{"compound": "RuCl2(CO)3 + N2H4 → Ru(NH2NH)Cl(CO)3 + HCl (gas-phase protonolysis)", "method": "r2SCAN-D4//ωB97X-D3(BJ)", "remark": "the same calculation in ωB97M-V missed its lab check on activation energies", "singlet TS enthalpy at 298 K with respect to the isolated reactants (step 1 of 2) [kJ/mol]": -43.3}